With WC, we obtain for ScInGaN3 [P3m1] (12 GPa) a calculated Eg^dir of 2.005 eV.
With DD-r²SCANH, we obtain for KTlI2 [R3m] (on the lattice of RbTlI2) a calculated Eg^dir of 4.757 eV.
Calculations on Al2Se5 [I4/m] (+2% [100] uniaxial strain, lateral dimensions fixed) with rMGGAC yield a calculated Eg^dir of 2.368 eV.
Calculations on double perovskite Ba2InTaO6 with DD-r²SCANH yield a calculated Eg^dir of 6.716 eV.
Calculations on Ga2AlB3N2P4 [Cm] (+1.5% biaxial strain in the (001) plane, other dimensions held) with HSE06 yield a calculated Eg^dir of 1.010 eV, an E(ε) − E(0) of 6.375 meV per atom and a mean biaxial stress (tension positive) of 5.044 GPa.
Calculations on ordered Mg0.75Zn0.25O [R-3m] (uniaxially strained by -1% along [0001]) with PBEsol+U yield a calculated Eg^dir of 3.863 eV.
With AM05, we obtain for PbZn3SSe3 [Pmm2] a calculated Eg^dir of 1.516 eV.
With HSE06, we obtain for Ag3AuTeSe [R3] (+1.6% isotropic strain within the (0001) plane) a calculated Eg^dir of 1.565 eV, an E(ε) − E(0) of 3.022 meV per atom and a mean biaxial stress (tension positive) of 1.182 GPa.
Calculations on InBrCl2 [P1] with N12-SX yield a calculated Eg^dir of 4.468 eV.
Calculations on HgSe [P3221] (-2.25% [1-100] uniaxial strain, lateral dimensions fixed) with SCAN0 yield a calculated Eg^dir of 2.837 eV. As measured, unstrained HgSe (F-43m) has a band gap of 0.0 eV (zero-gap material).
Calculations on Cd3ZnSe4 [P3m1] (on the lattice of Cd3ZnS4) with evGW0@r²SCAN yield a calculated Eg^dir of 2.065 eV.
Calculations on ordered TiPtGe0.5Si0.5 [P-4m2] (biaxially strained by +2.4% in the (001) plane, cell otherwise fixed) with HSE06 yield a calculated Eg^dir of 1.541 eV.
With GW (G0W0 from r²SCAN), we obtain for Ge3Si11 [I-4m2] a calculated Eg^dir of 1.068 eV.
Calculations on ScKSe2 [R3m] with B3LYP yield a calculated Eg^dir of 2.976 eV.
With HSE06, we obtain for LiAg2SbS4 [I-4] a calculated Eg^dir of 2.018 eV.
Calculations on Li2ScO2F [P-3m1] with HSE06 yield a calculated Eg^dir of 6.652 eV.
With HSE06, we obtain for MgLa2SnO6 [R-3] (uniaxially strained by +1.6% along [0001]) a calculated Eg^dir of 6.161 eV, an E(ε) − E(0) of 2.123 meV per atom and a uniaxial tensile stress (negative in compression) of 3.286 GPa.
With SCAN, we obtain for Li4HF3 [Pm-3m] a calculated Eg^dir of 7.771 eV.
Calculations on KAg2AlF6 [Fm-3m] with HSE06 yield a calculated Eg^dir of 4.968 eV.
Calculations on SnCd3S2Se2 [R3m] with HISS (remark: doubtful) yield a calculated Eg^dir of 1.724 eV.
With sX-LDA, we obtain for Ba2SrCaS4 [P2/m] (+1.5% uniaxial strain along [100]) a calculated Eg^dir of 2.567 eV, an E(ε) − E(0) of 1.220 meV per atom and a uniaxial tensile stress (negative in compression) of 1.075 GPa.
With HSE12, we obtain for Mg3Zn3Se4Te2 [P3m1] a calculated Eg^dir of 2.215 eV.
Calculations on 3R-LaCuO2 (uniaxially strained by +1% along [11-20]) with PBEsol yield a calculated Eg^dir of 2.385 eV.
With r²SCAN, we obtain for Zr2Pd2AlSb [I-42d] a calculated Eg^dir of 0.690 eV.